DFT results

With DFT (PBE), we obtain for Ni2AgSn in #166 (under +1.6% of biaxial strain in the (111) plane) a near-Fermi-level density of states (DOS, window half-width ≈ 0.4 eV) of 0.620 states/eV per atom.
With DFT-LDA, we obtain for neutral C on the Si site (next to 4 C) in CSi2 in #156 (24-atom cell) a near-Fermi-level density of states (DOS, window half-width ≈ 0.4 eV) of 0.218 states/eV per atom.
With DFT (PBEsol), we obtain for substitutional Fe on the Co site in KCo2In9 in #191 (1 in 4) (remark: doubtful) a near-Fermi-level density of states (DOS, window half-width ≈ 0.4 eV) of 0.379 states/eV per atom.
Calculations on a neutral Ge vacancy defect (next to 4 Ge) in Ge7C in #215 (32-atom cell) with DFT (PBE) yield a near-Fermi-level density of states (DOS, window half-width ≈ 0.4 eV) of 0.259 states/eV per atom.
With DFT (r2SCAN), we obtain for Hf6CN5 in #12 a near-Fermi-level density of states (DOS, window half-width ≈ 0.4 eV) of 0.255 states/eV per atom.
Calculations on InAl2BSb4 in R3m with DFT (r2SCAN) (remark: doubtful) yield a near-Fermi-level density of states (DOS, window half-width ≈ 0.4 eV) of 0.058 states/eV per atom.
With DFT (PBEsol), we obtain for HfTiC2 in #59 a near-Fermi-level density of states (DOS, window half-width ≈ 0.4 eV) of 0.155 states/eV per atom.
With DFT (r2SCAN), we obtain for substitutional P on the C site in hafnium indium carbide MAX phase (1 in 8) a near-Fermi-level density of states (DOS, window half-width ≈ 0.4 eV) of 0.283 states/eV per atom.
Calculations on TaNbN2 in P-6m2 with r²SCAN+SOC yield a near-Fermi-level density of states (DOS, window half-width ≈ 0.4 eV) of 0.165 states/eV per atom.
Calculations on substitutional As on the S site (site 1 of 4) in NbW2MoS8 in #187 (1 in 24) with DFT-LDA (remark: doubtful) yield a near-Fermi-level density of states (DOS, window half-width ≈ 0.4 eV) of 0.281 states/eV per atom.
Calculations on Pd4SiGe3 in Pm with DFT (r2SCAN) yield a near-Fermi-level density of states (DOS, window half-width ≈ 0.4 eV) of 0.256 states/eV per atom.
With DFT (PBE), we obtain for In6Al in #12 a near-Fermi-level density of states (DOS, window half-width ≈ 0.4 eV) of 0.448 states/eV per atom.
With DFT (r2SCAN), we obtain for tetragonal molybdenum monoboride(110) surface (4.4 Å film) a near-Fermi-level density of states (DOS, window half-width ≈ 0.4 eV) of 0.478 states/eV per atom.
With AM05, we obtain for Ti2CN in #166 a near-Fermi-level density of states (DOS, window half-width ≈ 0.4 eV) of 0.306 states/eV per atom.
With DFT (PBE), we obtain for beta-titanium(III) chloride (remark: doubtful) a near-Fermi-level density of states (DOS, window half-width ≈ 0.4 eV) of 0.462 states/eV per atom.
Calculations on substitutional In on the Al site (next to 8 Al and 4 Cu) in Al2Cu in #10 (1 in 24) with DFT (PBEsol) yield a near-Fermi-level density of states (DOS, window half-width ≈ 0.4 eV) of 0.316 states/eV per atom.
With PBE+D3(BJ), we obtain for substitutional Sb on the Mo site in NbMoS2Se2 in #187 (1 in 4) (remark: doubtful) a near-Fermi-level density of states (DOS, window half-width ≈ 0.4 eV) of 0.560 states/eV per atom.
Calculations on substitutional Ge on the Si site (next to 1 Mo, 5 Si and 4 W) in W2MoSi6 in #71 (1 in 18) with DFT (PBE) yield a near-Fermi-level density of states (DOS, window half-width ≈ 0.4 eV) of 0.142 states/eV per atom.
With DFT (r2SCAN), we obtain for a neutral monovacancy in body-centered cubic molybdenum (54-atom cell) a near-Fermi-level density of states (DOS, window half-width ≈ 0.4 eV) of 0.591 states/eV per atom.
With DFT (r2SCAN), we obtain for substitutional Zn on the Ga site (site 2 of 4) in Ca3Ga8 in #71 (12.5% Zn) a near-Fermi-level density of states (DOS, window half-width ≈ 0.4 eV) of 0.314 states/eV per atom.
Calculations on AgTeSe2 in I4/mmm with DFT (PBE) yield a near-Fermi-level density of states (DOS, window half-width ≈ 0.4 eV) of 0.464 states/eV per atom and a highest Γ-point phonon frequency of the simulation cell of 151.4 cm-1.
Calculations on YRh2 in Fd-3m with PW91 yield a near-Fermi-level density of states (DOS, window half-width ≈ 0.4 eV) of 0.692 states/eV per atom.
Calculations on substitutional Ga on the In site in Ni3InBi in #187 (1 in 6) with DFT (PBE) yield a near-Fermi-level density of states (DOS, window half-width ≈ 0.4 eV) of 0.696 states/eV per atom.
With DFT (PBEsol), we obtain for substitutional N on the C site (site 5 of 6) in TaTi2Si3C6 in #156 (16.7% N) (remark: doubtful) a near-Fermi-level density of states (DOS, window half-width ≈ 0.4 eV) of 0.189 states/eV per atom.